First-principles data

Calculations on electrons in TiTa(PO4)3 (R3c) with HSE06 + SOC (remark: The electrons are so heavy that they may hop rather than move in bands, which the calculation assumes) yield a thermoelectric power (TEP) at 600 K with doping of 1e+18 per cubic centimetre of -802 uV/K, a thermoelectric power (TEP) at 600 K with doping of 1e+19 per cubic centimetre of -603 uV/K, a thermoelectric power (TEP) at 600 K with doping of 1e+20 per cubic centimetre of -405 uV/K and a thermoelectric power (TEP) at 600 K with doping of 1e+21 per cubic centimetre of -204 uV/K.
With r2SCAN + SOC, we obtain for conduction electrons in tetragonal ZnIn₂Te₄ (zinc indium telluride) (P4̄2m, No. 111) (remark: The undoped crystal's own electrons and holes change the coefficient by 10 μV/K or more up to 10¹⁸ per cm³ at 900 K, and the second set's often at heavier doping and lower temperature too. Those values hang on the gap, and on giving electrons and holes the same relaxation time. r2SCAN usually makes a gap too narrow. HSE06 gives these bands a gap of 1.23 eV) a thermoelectric power (TEP) at 600 K with doping of 1e+18 per cubic centimetre of -509 uV/K, a thermoelectric power (TEP) at 600 K with doping of 1e+19 per cubic centimetre of -314 uV/K and a thermoelectric power (TEP) at 600 K with doping of 1e+20 per cubic centimetre of -142 uV/K.
Calculations on conduction electrons in orthorhombic Ag₃PO₄ (silver orthophosphate) (Pmn2₁, No. 31) with HSE06 + SOC yield a thermoelectric power (TEP) at 600 K with doping of 1e+18 per cubic centimetre of -477 uV/K, a thermoelectric power (TEP) at 600 K with doping of 1e+19 per cubic centimetre of -282 uV/K and a thermoelectric power (TEP) at 600 K with doping of 1e+20 per cubic centimetre of -112 uV/K.
Calculations on holes in Zn2SeS (P3m1) with r2SCAN + SOC yield a thermoelectric power (TEP) at 600 K with doping of 1e+18 per cubic centimetre of 573 uV/K, a thermoelectric power (TEP) at 600 K with doping of 1e+19 per cubic centimetre of 378 uV/K, a thermoelectric power (TEP) at 600 K with doping of 1e+20 per cubic centimetre of 206 uV/K and a thermoelectric power (TEP) at 600 K with doping of 1e+21 per cubic centimetre of 87 uV/K.
With HSE06 + SOC, we obtain for holes in the valence band of rhombohedral MoY₆O₁₂ (R3̄, No. 148) a thermoelectric power (TEP) at 600 K with doping of 1e+18 per cubic centimetre of 824 uV/K, a thermoelectric power (TEP) at 600 K with doping of 1e+19 per cubic centimetre of 626 uV/K, a thermoelectric power (TEP) at 600 K with doping of 1e+20 per cubic centimetre of 427 uV/K and a thermoelectric power (TEP) at 600 K with doping of 1e+21 per cubic centimetre of 229 uV/K.
Calculations on conduction electrons in triclinic VBa₄N₄ (P1̄, No. 2) with r2SCAN + SOC (remark: The undoped crystal's own electrons and holes change the coefficient by 10 μV/K or more up to 10¹⁹ per cm³ at 300 K, up to 10²⁰ at 600 K and up to 10²¹ at 900 K, and the second set's often at heavier doping and lower temperature too. Those values hang on the gap, and on giving electrons and holes the same relaxation time. r2SCAN usually makes a gap too narrow. HSE06 gives these bands a gap of 0.36 eV) yield a thermoelectric power (TEP) at 600 K with doping of 1e+18 per cubic centimetre of -16 uV/K, a thermoelectric power (TEP) at 600 K with doping of 1e+19 per cubic centimetre of -42 uV/K, a thermoelectric power (TEP) at 600 K with doping of 1e+20 per cubic centimetre of -178 uV/K and a thermoelectric power (TEP) at 600 K with doping of 1e+21 per cubic centimetre of -97 uV/K.
Calculations on conduction electrons in monoclinic ScBaF₅ (C2/c, No. 15) with HSE06 + SOC (remark: The electrons are so heavy that they may hop rather than move in bands, which the calculation assumes) yield a thermoelectric power (TEP) at 600 K with doping of 1e+18 per cubic centimetre of -832 uV/K, a thermoelectric power (TEP) at 600 K with doping of 1e+19 per cubic centimetre of -634 uV/K, a thermoelectric power (TEP) at 600 K with doping of 1e+20 per cubic centimetre of -436 uV/K and a thermoelectric power (TEP) at 600 K with doping of 1e+21 per cubic centimetre of -236 uV/K.
Calculations on holes in the valence band of orthorhombic AlGa₂N₃ (Imm2, No. 44) with r2SCAN + SOC yield a thermoelectric power (TEP) at 600 K with doping of 1e+18 per cubic centimetre of 742 uV/K, a thermoelectric power (TEP) at 600 K with doping of 1e+19 per cubic centimetre of 544 uV/K, a thermoelectric power (TEP) at 600 K with doping of 1e+20 per cubic centimetre of 348 uV/K and a thermoelectric power (TEP) at 600 K with doping of 1e+21 per cubic centimetre of 169 uV/K.
With r2SCAN + SOC, we obtain for holes in the valence band of tetragonal Ti₃HfBa₄O₁₂ (I4mm, No. 107) a thermoelectric power (TEP) at 600 K with doping of 1e+18 per cubic centimetre of 735 uV/K, a thermoelectric power (TEP) at 600 K with doping of 1e+19 per cubic centimetre of 537 uV/K, a thermoelectric power (TEP) at 600 K with doping of 1e+20 per cubic centimetre of 341 uV/K and a thermoelectric power (TEP) at 600 K with doping of 1e+21 per cubic centimetre of 160 uV/K.
Calculations on conduction electrons in trigonal InSiS₃ (P3̄1m, No. 162) with HSE06 + SOC yield a thermoelectric power (TEP) at 600 K with doping of 1e+18 per cubic centimetre of -396 uV/K, a thermoelectric power (TEP) at 600 K with doping of 1e+19 per cubic centimetre of -208 uV/K and a thermoelectric power (TEP) at 600 K with doping of 1e+20 per cubic centimetre of -90 uV/K.
With r2SCAN + SOC, we obtain for electrons in LiCuO (I4/mmm) a thermoelectric power (TEP) at 600 K with doping of 1e+18 per cubic centimetre of -582 uV/K, a thermoelectric power (TEP) at 600 K with doping of 1e+19 per cubic centimetre of -385 uV/K, a thermoelectric power (TEP) at 600 K with doping of 1e+20 per cubic centimetre of -198 uV/K and a thermoelectric power (TEP) at 600 K with doping of 1e+21 per cubic centimetre of -74 uV/K.
With HSE06 + SOC, we obtain for conduction electrons in orthorhombic Sc₂KF₇ (Cmmm, No. 65) a thermoelectric power (TEP) at 600 K with doping of 1e+18 per cubic centimetre of -727 uV/K, a thermoelectric power (TEP) at 600 K with doping of 1e+19 per cubic centimetre of -529 uV/K, a thermoelectric power (TEP) at 600 K with doping of 1e+20 per cubic centimetre of -332 uV/K and a thermoelectric power (TEP) at 600 K with doping of 1e+21 per cubic centimetre of -152 uV/K.
Calculations on electrons in Lu4Zr3O12 (P-1) with HSE06 + SOC yield a thermoelectric power (TEP) at 600 K with doping of 1e+18 per cubic centimetre of -684 uV/K, a thermoelectric power (TEP) at 600 K with doping of 1e+19 per cubic centimetre of -486 uV/K, a thermoelectric power (TEP) at 600 K with doping of 1e+20 per cubic centimetre of -291 uV/K and a thermoelectric power (TEP) at 600 K with doping of 1e+21 per cubic centimetre of -117 uV/K.
With HSE06 + SOC, we obtain for holes in the valence band of orthorhombic ZnTa₂O₆ (zinc tantalate) (Pbcn, No. 60) a thermoelectric power (TEP) at 600 K with doping of 1e+18 per cubic centimetre of 790 uV/K, a thermoelectric power (TEP) at 600 K with doping of 1e+19 per cubic centimetre of 592 uV/K, a thermoelectric power (TEP) at 600 K with doping of 1e+20 per cubic centimetre of 394 uV/K and a thermoelectric power (TEP) at 600 K with doping of 1e+21 per cubic centimetre of 203 uV/K.
Calculations on holes in the valence band of cubic calcium titanium oxide with r2SCAN + SOC yield a thermoelectric power (TEP) at 600 K with doping of 1e+18 per cubic centimetre of 798 uV/K, a thermoelectric power (TEP) at 600 K with doping of 1e+19 per cubic centimetre of 600 uV/K, a thermoelectric power (TEP) at 600 K with doping of 1e+20 per cubic centimetre of 402 uV/K and a thermoelectric power (TEP) at 600 K with doping of 1e+21 per cubic centimetre of 210 uV/K.
With DFT-HSE06, we obtain for holes in the valence band of zircon-type thulium orthophosphate a thermoelectric power (TEP) at 600 K with doping of 1e+18 per cubic centimetre of 800 uV/K, a thermoelectric power (TEP) at 600 K with doping of 1e+19 per cubic centimetre of 602 uV/K, a thermoelectric power (TEP) at 600 K with doping of 1e+20 per cubic centimetre of 406 uV/K and a thermoelectric power (TEP) at 600 K with doping of 1e+21 per cubic centimetre of 228 uV/K.